r²SCAN predicts that RhPd8Au2 (space group C2/m) has a size of the spin moment per rhodium atom with spin-orbit interaction included of 1.27 μB, a size of the spin moment per palladium atom with spin-orbit interaction included of 0.33 μB and a total spin moment M_spin with spin–orbit coupling (SOC) of 3.92 μB per formula unit. r²SCAN gives V5W4Cr (space group P4/mmm) a size of the spin moment per chromium atom with spin-orbit interaction included of 1.55 μB and a total spin moment M_spin with spin–orbit coupling (SOC) of 0.37 μB per formula unit. r²SCAN predicts that PPa6S5 (space group C2/m, no. 12) has a size of the spin moment per protactinium atom with spin-orbit interaction included of 0.00 μB and a total spin moment M_spin with spin–orbit coupling (SOC) of 0.00 μB per formula unit. r2SCAN+U gives FeO8P2Tl (space group C2/m, no. 12) a size of the spin moment per iron atom with spin-orbit interaction included of 4.00 μB. r2SCAN+U predicts that ClO2SbV (space group P21/m, no. 11) has a size of the spin moment per vanadium atom with spin-orbit interaction included of 2.20 μB. r²SCAN gives Cu2MnTe2 (space group F-43m, no. 216) a size of the spin moment per manganese atom with spin-orbit interaction included of 4.25 μB. r2SCAN+U predicts that F2FeO2Sb (space group C2/c, no. 15) has a size of the spin moment per iron atom with spin-orbit interaction included of 4.03 μB. r2SCAN+U predicts that FeO6Ra2Th (space group Fm-3m, no. 225) has a size of the spin moment per iron atom with spin-orbit interaction included of 3.72 μB and a total spin moment M_spin with spin–orbit coupling (SOC) of 4.03 μB per formula unit. r2SCAN+U predicts that FeMg2O6Te (space group P1, no. 1) has a size of the spin moment per iron atom with spin-orbit interaction included of 3.40 μB. r²SCAN predicts that Cm(HF)(BF4)2F (space group P21/m) has a Cm-site μ_spin magnitude (incl. SO coupling) of 6.18 μB. r²SCAN gives Ag3Br2F6Re (space group C2/m, no. 12) a size of the spin moment per rhenium atom with spin-orbit interaction included of 0.90 μB. r2SCAN+U gives Ac3Al2O9V (space group P-3m1, no. 164) a size of the spin moment per vanadium atom with spin-orbit interaction included of 1.51 μB. r2SCAN+rVV10 predicts that KSe5Sr2U (space group Immm, no. 71) has a size of the spin moment per uranium atom with spin-orbit interaction included of 1.15 μB. r2SCAN+rVV10 gives K3PaPu3Se8 (space group R-3m) a size of the spin moment per protactinium atom with spin-orbit interaction included of 0.83 μB, a size of the spin moment per plutonium atom with spin-orbit interaction included of 4.67 μB and a total spin moment M_spin with spin–orbit coupling (SOC) of 15.50 μB per formula unit. r²SCAN predicts that Fe2Ir5Rh3 (space group C2/m, no. 12) has a size of the spin moment per iron atom with spin-orbit interaction included of 3.23 μB. r2SCAN+rVV10 gives Rb4PtP2 (space group R-3m) a size of the spin moment per platinum atom with spin-orbit interaction included of 0.46 μB and a size of the spin moment per phosphorus atom with spin-orbit interaction included of 0.21 μB.